Calculated properties

LuCuSn [P63/mmc], r2SCAN structure / HSE / areal ballistic conductance for transport normal to the (0001) plane: 0.211 ×10¹⁵ S/m² / areal ballistic conductance for transport normal to the (101̄0) plane: 0.306 ×10¹⁵ S/m² / areal ballistic conductance for transport normal to the (112̄0) plane: 0.313 ×10¹⁵ S/m² / areal ballistic conductance for transport normal to the (101̄1) plane: 0.300 ×10¹⁵ S/m²
In₂NSr₄ [I4₁/amd], geometry optimized at the r²SCAN level / r²SCAN / areal ballistic conductance for transport normal to the (001) plane: 0.0482 ×10¹⁵ S/m² / areal ballistic conductance for transport normal to the (100) plane: 0.213 ×10¹⁵ S/m² / areal ballistic conductance for transport normal to the (110) plane: 0.222 ×10¹⁵ S/m² / areal ballistic conductance for transport normal to the (101) plane: 0.211 ×10¹⁵ S/m² / areal ballistic conductance for transport normal to the (111) plane: 0.221 ×10¹⁵ S/m²
B₇WY₃ [Cmcm], crystal structure from r2SCAN, cell edges a, c, b in order of increasing length / GGA-PBEsol / areal ballistic conductance for transport normal to the (111) plane: 0.124 ×10¹⁵ S/m²
NbPRu [Pnma], relaxed using the r2SCAN functional, b the shortest axis and c the longest / r²SCAN / areal ballistic conductance for transport normal to the (001) plane: 0.136 ×10¹⁵ S/m² / areal ballistic conductance for transport normal to the (100) plane: 0.190 ×10¹⁵ S/m² / areal ballistic conductance for transport normal to the (010) plane: 0.207 ×10¹⁵ S/m² / areal ballistic conductance for transport normal to the (110) plane: 0.211 ×10¹⁵ S/m² / areal ballistic conductance for transport normal to the (101) plane: 0.172 ×10¹⁵ S/m² / areal ballistic conductance for transport normal to the (011) plane: 0.198 ×10¹⁵ S/m²
LuPtP [P-6m2], r2SCAN structure / HSE (remark: the lattice has imaginary phonons at 295 K in one or more functionals) / areal ballistic conductance for transport normal to the (0001) plane: 0.451 ×10¹⁵ S/m² / areal ballistic conductance for transport normal to the (101̄0) plane: 0.397 ×10¹⁵ S/m² / areal ballistic conductance for transport normal to the (112̄0) plane: 0.395 ×10¹⁵ S/m² / areal ballistic conductance for transport normal to the (101̄1) plane: 0.468 ×10¹⁵ S/m²
IrNb [P4/mmm], geometry optimized at the r²SCAN level / GGA-PBEsol (remark: the lattice has imaginary phonons at 295 K in one or more functionals) / areal ballistic conductance for transport normal to the (001) plane: 1.13 ×10¹⁵ S/m² / areal ballistic conductance for transport normal to the (100) plane: 1.21 ×10¹⁵ S/m² / areal ballistic conductance for transport normal to the (110) plane: 1.34 ×10¹⁵ S/m² / areal ballistic conductance for transport normal to the (101) plane: 1.29 ×10¹⁵ S/m² / areal ballistic conductance for transport normal to the (111) plane: 1.34 ×10¹⁵ S/m²
Mg2Ru5B4 [Pbam], r2SCAN structure, axes c < a < b / r²SCAN / areal ballistic conductance for transport normal to the (111) plane: 0.529 ×10¹⁵ S/m²
CSZr₂ MAX phase [P6₃/mmc], geometry optimized at the r²SCAN level / r2SCAN with spin–orbit coupling / areal ballistic conductance for transport normal to the (0001) plane: 0.165 ×10¹⁵ S/m² / areal ballistic conductance for transport normal to the (101̄0) plane: 0.281 ×10¹⁵ S/m² / areal ballistic conductance for transport normal to the (112̄0) plane: 0.279 ×10¹⁵ S/m² / areal ballistic conductance for transport normal to the (101̄1) plane: 0.278 ×10¹⁵ S/m²
CuNi₂Ti [Pmmn], in the setting with a < b / TASK (remark: not checked against measurements) / areal ballistic conductance for transport normal to the (001) plane: 0.438 ×10¹⁵ S/m² / areal ballistic conductance for transport normal to the (100) plane: 0.774 ×10¹⁵ S/m² / areal ballistic conductance for transport normal to the (010) plane: 0.739 ×10¹⁵ S/m² / areal ballistic conductance for transport normal to the (110) plane: 0.709 ×10¹⁵ S/m² / areal ballistic conductance for transport normal to the (101) plane: 0.626 ×10¹⁵ S/m² / areal ballistic conductance for transport normal to the (011) plane: 0.558 ×10¹⁵ S/m²
Mg₂Ni₃P [R3̄m] / HSE (remark: not checked against measurements) / areal ballistic conductance for transport normal to the (0001) plane: 0.912 ×10¹⁵ S/m² / areal ballistic conductance for transport normal to the (101̄0) plane: 0.560 ×10¹⁵ S/m² / areal ballistic conductance for transport normal to the (112̄0) plane: 0.550 ×10¹⁵ S/m² / areal ballistic conductance for transport normal to the (101̄1) plane: 0.575 ×10¹⁵ S/m² / ⟨G/A⟩ in the ballistic limit, averaged over all plane normals: 0.685 ×10¹⁵ S/m²
purple plague (Al₂Au), geometry optimized at the r²SCAN level / HSE / areal ballistic conductance for transport normal to the (001) plane: 0.737 ×10¹⁵ S/m² / areal ballistic conductance for transport normal to the (110) plane: 0.717 ×10¹⁵ S/m² / areal ballistic conductance for transport normal to the (111) plane: 0.760 ×10¹⁵ S/m²
AuLa₂ [Pnma], relaxed using the r2SCAN functional, b the shortest axis and c the longest / GGA-PBEsol / areal ballistic conductance for transport normal to the (111) plane: 0.392 ×10¹⁵ S/m²
BaCuSn₂ [Cmcm], after r2SCAN structural relaxation, unit cell with c < a < b / GGA-PBEsol / areal ballistic conductance for transport normal to the (001) plane: 0.467 ×10¹⁵ S/m² / areal ballistic conductance for transport normal to the (100) plane: 0.433 ×10¹⁵ S/m² / areal ballistic conductance for transport normal to the (010) plane: 0.230 ×10¹⁵ S/m² / areal ballistic conductance for transport normal to the (110) plane: 0.433 ×10¹⁵ S/m² / areal ballistic conductance for transport normal to the (101) plane: 0.424 ×10¹⁵ S/m² / areal ballistic conductance for transport normal to the (011) plane: 0.462 ×10¹⁵ S/m²
Bi₅K₆Zn [Pmmn], crystal structure from r2SCAN, cell edges a, c, b in order of increasing length / HSE (remark: without dispersion, so weakly bound layers or chains may lie too far apart; its Fermi surface is small, so slight doping could change this greatly) / areal ballistic conductance for transport normal to the (111) plane: 0.0766 ×10¹⁵ S/m²
NbRh₃ [Pm3̄m], geometry optimized at the r²SCAN level / HSE / areal ballistic conductance for transport normal to the (001) plane: 0.714 ×10¹⁵ S/m² / areal ballistic conductance for transport normal to the (110) plane: 0.692 ×10¹⁵ S/m² / areal ballistic conductance for transport normal to the (111) plane: 0.697 ×10¹⁵ S/m²
CuGe₆La₂ [Amm2], relaxed using the r2SCAN functional, b the shortest axis and c the longest / r²SCAN / areal ballistic conductance for transport normal to the (111) plane: 0.321 ×10¹⁵ S/m²
cubic perovskite BaNbO₃ [Pm3̄m], geometry optimized at the r²SCAN level / GGA-PBEsol / areal ballistic conductance for transport normal to the (001) plane: 0.436 ×10¹⁵ S/m² / areal ballistic conductance for transport normal to the (110) plane: 0.498 ×10¹⁵ S/m² / areal ballistic conductance for transport normal to the (111) plane: 0.514 ×10¹⁵ S/m²
AuGaZr [P6̄m2], geometry optimized at the r²SCAN level / LAK / areal ballistic conductance for transport normal to the (0001) plane: 0.176 ×10¹⁵ S/m² / areal ballistic conductance for transport normal to the (101̄0) plane: 0.161 ×10¹⁵ S/m² / areal ballistic conductance for transport normal to the (112̄0) plane: 0.163 ×10¹⁵ S/m² / areal ballistic conductance for transport normal to the (101̄1) plane: 0.173 ×10¹⁵ S/m²
pyrite-type PdSb₂, geometry optimized at the r²SCAN level / HSE / areal ballistic conductance for transport normal to the (001) plane: 0.234 ×10¹⁵ S/m² / areal ballistic conductance for transport normal to the (110) plane: 0.239 ×10¹⁵ S/m² / areal ballistic conductance for transport normal to the (111) plane: 0.240 ×10¹⁵ S/m²
Cu₂LaSn₂ [P4/nmm], geometry optimized at the r²SCAN level / r²SCAN / areal ballistic conductance for transport normal to the (001) plane: 0.329 ×10¹⁵ S/m² / areal ballistic conductance for transport normal to the (100) plane: 0.479 ×10¹⁵ S/m² / areal ballistic conductance for transport normal to the (110) plane: 0.461 ×10¹⁵ S/m² / areal ballistic conductance for transport normal to the (101) plane: 0.467 ×10¹⁵ S/m² / areal ballistic conductance for transport normal to the (111) plane: 0.455 ×10¹⁵ S/m²
LuPt [Pnma], structure optimized with r2SCAN, axes chosen so that a > c > b / HSE / areal ballistic conductance for transport normal to the (001) plane: 0.401 ×10¹⁵ S/m² / areal ballistic conductance for transport normal to the (100) plane: 0.499 ×10¹⁵ S/m² / areal ballistic conductance for transport normal to the (010) plane: 0.592 ×10¹⁵ S/m² / areal ballistic conductance for transport normal to the (110) plane: 0.569 ×10¹⁵ S/m² / areal ballistic conductance for transport normal to the (101) plane: 0.431 ×10¹⁵ S/m² / areal ballistic conductance for transport normal to the (011) plane: 0.507 ×10¹⁵ S/m²
Al₂NiSc [Cmcm] / r²SCAN (remark: not checked against measurements) / areal ballistic conductance for transport normal to the (001) plane: 0.349 ×10¹⁵ S/m² / areal ballistic conductance for transport normal to the (100) plane: 0.551 ×10¹⁵ S/m² / areal ballistic conductance for transport normal to the (010) plane: 0.414 ×10¹⁵ S/m² / areal ballistic conductance for transport normal to the (110) plane: 0.558 ×10¹⁵ S/m² / areal ballistic conductance for transport normal to the (101) plane: 0.505 ×10¹⁵ S/m² / areal ballistic conductance for transport normal to the (011) plane: 0.406 ×10¹⁵ S/m²
Al₂Mg [I4₁/amd] / r2SCAN with spin–orbit coupling (remark: not checked against measurements) / areal ballistic conductance for transport normal to the (001) plane: 0.917 ×10¹⁵ S/m² / areal ballistic conductance for transport normal to the (100) plane: 0.998 ×10¹⁵ S/m² / areal ballistic conductance for transport normal to the (110) plane: 1.03 ×10¹⁵ S/m² / areal ballistic conductance for transport normal to the (101) plane: 0.995 ×10¹⁵ S/m² / areal ballistic conductance for transport normal to the (111) plane: 1.03 ×10¹⁵ S/m² / ⟨G/A⟩ in the ballistic limit, averaged over all plane normals: 0.985 ×10¹⁵ S/m²
BeTa₂ [I4/mcm], geometry optimized at the r²SCAN level / r²SCAN / areal ballistic conductance for transport normal to the (001) plane: 0.719 ×10¹⁵ S/m² / areal ballistic conductance for transport normal to the (100) plane: 0.548 ×10¹⁵ S/m² / areal ballistic conductance for transport normal to the (110) plane: 0.571 ×10¹⁵ S/m² / areal ballistic conductance for transport normal to the (101) plane: 0.686 ×10¹⁵ S/m² / areal ballistic conductance for transport normal to the (111) plane: 0.664 ×10¹⁵ S/m²